Calculations on WMoGeSi₃ in P4mm, no. 99 (+2.25% (001) biaxial strain) with DFT (r2SCAN) yield a density of states within about 0.2 eV of the Fermi energy of 0.082 states/eV per atom, an E_strained − E_unstrained of 20.17 meV per atom and an average in-plane stress (tensile positive) of 10.03 GPa.
With DFT (r2SCAN), we obtain for InB3N2P2 in Pm a density of states within about 0.2 eV of the Fermi energy of 0.123 states/eV per atom.